Simulation summary

When isolated Sr atom on free-standing monolayer 1H-MoS₂ with one Nb-for-Mo substitution (at the transition state for passing through) is calculated with r2SCAN+rVV10, the closest Sr–Nb distance is 2.92 Å and the sheet deformation energy is 8.16 eV.